Computed values

compound  space group  theory  result
Al1 C2 Ga1 Mo4  P6̄m2, hexagonal  r2SCAN  interband part of Im ε(ω) at a photon energy of 0.5 eV 44; interband part of Im ε(ω) at a photon energy of 0.75 eV 21; interband part of Im ε(ω) at a photon energy of 1 eV 21; interband part of Im ε(ω) at a photon energy of 1.25 eV 32; interband part of Im ε(ω) at a photon energy of 1.5 eV 33; interband part of Im ε(ω) at a photon energy of 2 eV 12
Ba1 Ge1 Pt1 Sr1  R3m, rhombohedral  r2SCAN+rVV10  interband part of Im ε(ω) at a photon energy of 0.5 eV 47; interband part of Im ε(ω) at a photon energy of 0.75 eV 45; interband part of Im ε(ω) at a photon energy of 1 eV 25; interband part of Im ε(ω) at a photon energy of 1.25 eV 19; interband part of Im ε(ω) at a photon energy of 1.5 eV 13; interband part of Im ε(ω) at a photon energy of 2 eV 6.8
ScRu2Sn  P4/mmm  r2SCAN  interband part of Im ε(ω) at a photon energy of 3 eV 13; interband part of Im ε(ω) at a photon energy of 5 eV 13
CsCl-type silver fluoride  -  r2SCAN  interband part of Im ε(ω) at a photon energy of 0.5 eV 0.00; interband part of Im ε(ω) at a photon energy of 0.75 eV 0.01; interband part of Im ε(ω) at a photon energy of 1 eV 0.38; interband part of Im ε(ω) at a photon energy of 1.25 eV 0.83; interband part of Im ε(ω) at a photon energy of 1.5 eV 1.1; interband part of Im ε(ω) at a photon energy of 2 eV 1.4
Sc1 Te5  Cm, monoclinic  r2SCAN+rVV10  interband part of Im ε(ω) at a photon energy of 0.5 eV 8.0; interband part of Im ε(ω) at a photon energy of 0.75 eV 11; interband part of Im ε(ω) at a photon energy of 1 eV 9.7; interband part of Im ε(ω) at a photon energy of 1.25 eV 10; interband part of Im ε(ω) at a photon energy of 1.5 eV 13; interband part of Im ε(ω) at a photon energy of 2 eV 19
Mo2 Ta1  P3̄m1, trigonal  r2SCAN  interband part of Im ε(ω) at a photon energy of 3 eV 20; interband part of Im ε(ω) at a photon energy of 5 eV 20
Al6 Ca2 Zn3  P6̄2m, hexagonal  r2SCAN  interband part of Im ε(ω) at a photon energy of 0.5 eV 30; interband part of Im ε(ω) at a photon energy of 0.75 eV 34; interband part of Im ε(ω) at a photon energy of 1 eV 25; interband part of Im ε(ω) at a photon energy of 1.25 eV 22; interband part of Im ε(ω) at a photon energy of 1.5 eV 22; interband part of Im ε(ω) at a photon energy of 2 eV 39
Cu1 Ga3 Ir4 Y2  P4̄m2, tetragonal  r2SCAN  interband part of Im ε(ω) at a photon energy of 3 eV 15; interband part of Im ε(ω) at a photon energy of 5 eV 6.4
Pd1 Rh1 Ru1  P4/nmm, tetragonal  r2SCAN  interband part of Im ε(ω) at a photon energy of 0.5 eV 257; interband part of Im ε(ω) at a photon energy of 0.75 eV 145; interband part of Im ε(ω) at a photon energy of 1 eV 90; interband part of Im ε(ω) at a photon energy of 1.25 eV 62; interband part of Im ε(ω) at a photon energy of 1.5 eV 47; interband part of Im ε(ω) at a photon energy of 2 eV 28
Al1 La2 Pt3 Sn4  P4̄m2, tetragonal  r2SCAN  interband part of Im ε(ω) at a photon energy of 0.5 eV 53; interband part of Im ε(ω) at a photon energy of 0.75 eV 24; interband part of Im ε(ω) at a photon energy of 1 eV 19; interband part of Im ε(ω) at a photon energy of 1.25 eV 19; interband part of Im ε(ω) at a photon energy of 1.5 eV 18; interband part of Im ε(ω) at a photon energy of 2 eV 19
Sr-122  I4/mmm, tetragonal  r2SCAN  interband part of Im ε(ω) at a photon energy of 0.5 eV 6.4; interband part of Im ε(ω) at a photon energy of 0.75 eV 6.9; interband part of Im ε(ω) at a photon energy of 1 eV 5.8; interband part of Im ε(ω) at a photon energy of 1.25 eV 10; interband part of Im ε(ω) at a photon energy of 1.5 eV 22; interband part of Im ε(ω) at a photon energy of 2 eV 16
Ge2 La1 Ni3  P6₃/mmc, hexagonal  r2SCAN  interband part of Im ε(ω) at a photon energy of 0.5 eV 64; interband part of Im ε(ω) at a photon energy of 0.75 eV 37; interband part of Im ε(ω) at a photon energy of 1 eV 24; interband part of Im ε(ω) at a photon energy of 1.25 eV 16; interband part of Im ε(ω) at a photon energy of 1.5 eV 14; interband part of Im ε(ω) at a photon energy of 2 eV 14